First-principles data

the gas-phase formation of TaH₂(CH₃)Cl₂ and AlH₂(CH₃) from TaH(CH₃)₂Cl₂ and AlH₃ via ligand exchange was studied in PBE0-D3(BJ)//ωB97X-D3(BJ) (remark: not checked against measurements), where its reaction enthalpy ΔHr (298 K) equals 4.6 kJ/mol.

the gas-phase reaction Al(CH3CH(CH3)O)(CH3)2 + Si(NH2)(OSiH3)3 → Al(CH3CH(CH3)O)(CH3)(NH2) + Si(CH3)(OSiH3)3 (second reactant: a molecular model of an amino group on oxide; surface modeled: silicon oxynitride) was studied in r²SCAN-D4//ωB97X-D3(BJ) (remark: not checked against measurements), where its reaction enthalpy ΔHr (298 K) equals -30.9 kJ/mol.

Within r²SCAN-D4//ωB97X-D3(BJ), RhH(CO)₄ + CH₃CH₂OH → Rh(CH₃CH₂O)(CO)₄ + H₂ (gas-phase protonolysis) (remark: the same calculation in ωB97M-V missed its lab check on transition metals' reaction enthalpies) is found to have a reaction enthalpy ΔHr (298 K) of 89.9 kJ/mol.

Within r²SCAN-D4//ωB97X-D3(BJ), the gas-phase ligand swap Hf(N(CH₃)₂)4 + SiH₂I₂ → Hf(N(CH₃)₂)3I + SiH₂IN(CH₃)₂ (remark: not checked against measurements) is found to have a reaction enthalpy ΔHr (298 K) of -106.3 kJ/mol.

Within CCSD(T)//ωB97X-D3(BJ), the gas-phase abstraction IrH(CO)4 + NH2 → Ir(CO)4 + NH3 (remark: the same calculation in ωB97M-V missed its lab check on transition metals' reaction enthalpies; strong spin-orbit coupling is left out) is found to have a reaction enthalpy ΔHr (298 K) of -134.8 kJ/mol.

the gas-phase formation of SiH₃Cl and BH₂CH₃ from SiH₂ClCH₃ and BH₃ via ligand exchange was studied in ωB97M-V//ωB97X-D3(BJ) (remark: not checked against measurements), where its reaction enthalpy ΔHr (298 K) equals -3.7 kJ/mol, its reaction Gibbs energy ΔrG at 100 °C and 1 bar equals -8.3 kJ/mol, its reaction Gibbs energy ΔrG at 200 °C and 1 bar equals -9.4 kJ/mol, its reaction Gibbs energy ΔrG at 300 °C and 1 bar equals -10.5 kJ/mol and its reaction Gibbs energy ΔrG at 400 °C and 1 bar equals -11.5 kJ/mol.

Within r²SCAN-D4//ωB97X-D3(BJ), the gas-phase formation of TiH₂F₂ and SiH₃F from TiHF₃ and SiH₄ via ligand exchange (remark: not checked against measurements) is found to have a reaction enthalpy ΔHr (298 K) of 106.7 kJ/mol.

the gas-phase oxidative addition Rh(acac)(cod) + CH4 → RhH(acac)(CH3)(cod) (acac: acetylacetonate, cod: 1,5-cyclooctadiene) was studied in PW6B95-D3(BJ)//ωB97X-D3(BJ) (remark: the same calculation in ωB97M-V missed its lab check on transition metals' reaction enthalpies; a species has a lower, rearranged form), where its reaction enthalpy ΔHr (298 K) equals 121.7 kJ/mol.